Calculated properties

L12 Mn3Sb in Pm-3m / r2SCAN meta-GGA / density: 7.31 g/cc / formation energy with respect to competing phases: 57 meV atom⁻¹ / cohesive energy per atom: 3.13 eV per atom / DOS(EF): 0.75 per eV per atom
BaCr2Te4 in P-1, No. 2 / r2SCAN meta-GGA / density: 5.58 g/cc / formation energy with respect to competing phases: 70 meV atom⁻¹ / cohesive energy per atom: 3.45 eV per atom / DOS(EF): 0.16 per eV per atom
LaAu3S3 in P2/c / r²SCAN+rVV10 / density: 7.79 g/cc / cohesive energy per atom: 4.45 eV per atom
LaHfFe2 in Pmm2, No. 25 / r2SCAN meta-GGA / density: 8.63 g/cc / formation energy with respect to competing phases: 209 meV atom⁻¹ / cohesive energy per atom: 4.89 eV per atom / DOS(EF): 0.81 per eV per atom
Mn2SnSiO6 in Pnma, No. 62 / r²SCAN+U+rVV10 / density: 4.94 g/cc / formation energy with respect to competing phases: 94 meV atom⁻¹
GeN in Pnnm, No. 58 / r2SCAN meta-GGA / density: 4.91 g/cc / cohesive energy per atom: 4.37 eV per atom
SrHfS4 in P21, No. 4 / r²SCAN+rVV10 / density: 5.24 g/cc / formation energy with respect to competing phases: 95 meV atom⁻¹ / cohesive energy per atom: 5.16 eV per atom
Co10Be11Al5 in P4/mmm, No. 123 / r2SCAN meta-GGA / density: 5.55 g/cc / formation energy with respect to competing phases: 44 meV atom⁻¹ / cohesive energy per atom: 4.41 eV per atom / DOS(EF): 0.23 per eV per atom
NiCr2ZrO6 in R3, No. 146 / r²SCAN+U / density: 5.51 g/cc / formation energy with respect to competing phases: 60 meV atom⁻¹
V2GaSn in P4/mmm, No. 123 / r2SCAN meta-GGA / density: 7.17 g/cc / formation energy with respect to competing phases: 149 meV atom⁻¹ / cohesive energy per atom: 3.93 eV per atom / DOS(EF): 0.52 per eV per atom
YPt4Al in P4/mmm, No. 123, spin-unpolarized / r2SCAN meta-GGA / density: 15.27 g/cc / cohesive energy per atom: 6.19 eV per atom / DOS(EF): 0.201 per eV per atom
Zn3WO6 in C2/c / r2SCAN meta-GGA / density: 6.91 g/cc / formation energy with respect to competing phases: 41 meV atom⁻¹ / cohesive energy per atom: 4.84 eV per atom
LuInGa2O6 in Pbca / r2SCAN meta-GGA / density: 6.71 g/cc / cohesive energy per atom: 5.40 eV per atom
TiNi in R3m, No. 160 / r2SCAN meta-GGA / density: 6.57 g/cc / formation energy with respect to competing phases: 54 meV atom⁻¹ / cohesive energy per atom: 5.01 eV per atom / DOS(EF): 0.88 per eV per atom; vs experimental value: TiNi (phase not stated): density = 6.5 g/cm³ (296 K, Nitinol 55, 55 wt% Ni)
HfTaIr6 in Fm-3m, No. 225 / r2SCAN meta-GGA / density: 20.85 g/cc / formation energy with respect to competing phases: -2 meV atom⁻¹ / DOS(EF): 0.47 per eV per atom
Hf5Nb3 in Pmmn, No. 59 / r2SCAN meta-GGA / density: 11.75 g/cc / formation energy with respect to competing phases: 41 meV atom⁻¹ / cohesive energy per atom: 6.35 eV per atom / DOS(EF): 1.12 per eV per atom
CsFeO2 in Pbca, No. 61 / r²SCAN+U / density: 4.95 g/cc / formation energy with respect to competing phases: -108 meV atom⁻¹
FePb2Sb in C2/m, No. 12 / r²SCAN+rVV10 / density: 9.00 g/cc / formation energy with respect to competing phases: 68 meV atom⁻¹ / cohesive energy per atom: 3.44 eV per atom / DOS(EF): 0.41 per eV per atom
PrEuTiO4 in P21/c / r²SCAN+U / density: 6.91 g/cc / formation energy with respect to competing phases: 38 meV atom⁻¹ / DOS(EF): 0.24 per eV per atom
CoPdAu6 in Fm-3m, No. 225 / GGA-PBEsol / density: 17.48 g/cc / formation energy with respect to competing phases: 139 meV atom⁻¹ / DOS(EF): 0.90 per eV per atom
Ni12Ga7GeAs4 in P-6m2 / r2SCAN meta-GGA / density: 7.76 g/cc / formation energy with respect to competing phases: 41 meV atom⁻¹ / cohesive energy per atom: 4.12 eV per atom / DOS(EF): 0.33 per eV per atom
TaW2Ge in P4/mmm, No. 123 / r2SCAN meta-GGA / density: 16.09 g/cc / formation energy with respect to competing phases: 113 meV atom⁻¹ / cohesive energy per atom: 7.00 eV per atom / DOS(EF): 0.33 per eV per atom
Ca3RuCu2 in Pnma / r2SCAN meta-GGA / density: 4.05 g/cc / formation energy with respect to competing phases: 37 meV atom⁻¹ / cohesive energy per atom: 3.43 eV per atom / DOS(EF): 0.50 per eV per atom
Ca2Y3Bi3 in P63/mcm / r²SCAN+rVV10 / density: 6.87 g/cc / cohesive energy per atom: 4.04 eV per atom / DOS(EF): 0.474 per eV per atom
Cu3CdSbS5 in P21, No. 4 / r²SCAN+rVV10 / density: 4.81 g/cc / formation energy with respect to competing phases: 46 meV atom⁻¹ / cohesive energy per atom: 3.56 eV per atom / DOS(EF): 0.05 per eV per atom
SiF4 in I-43m, No. 217 / r2SCAN meta-GGA / density: 2.23 g/cc / formation energy with respect to competing phases: -3342 meV atom⁻¹ / cohesive energy per atom: 5.02 eV per atom; vs experimental value: density = 2.18 g/cm³
TiTa3C in P2/m, No. 10 / r2SCAN meta-GGA / density: 12.96 g/cc / formation energy with respect to competing phases: 90 meV atom⁻¹ / cohesive energy per atom: 7.59 eV per atom / DOS(EF): 0.82 per eV per atom
Ni3Mo2N4 in R-3m, No. 166 / r2SCAN meta-GGA / density: 8.11 g/cc / formation energy with respect to competing phases: 54 meV atom⁻¹ / cohesive energy per atom: 5.17 eV per atom / DOS(EF): 0.04 per eV per atom
Li3PbTe in R-3m / r²SCAN+rVV10 / density: 4.92 g/cc / formation energy with respect to competing phases: 68 meV atom⁻¹ / cohesive energy per atom: 2.85 eV per atom
B2 HfNi in Pm-3m / r2SCAN meta-GGA / density: 12.48 g/cc / cohesive energy per atom: 5.89 eV per atom / DOS(EF): 0.786 per eV per atom
MgCrRu2 in Fm-3m / r2SCAN meta-GGA / density: 8.66 g/cc / formation energy with respect to competing phases: 182 meV atom⁻¹ / cohesive energy per atom: 4.32 eV per atom / DOS(EF): 0.35 per eV per atom
Fe5B12N12Se2S3 in P1 / r2SCAN meta-GGA / density: 3.09 g/cc / cohesive energy per atom: 6.07 eV per atom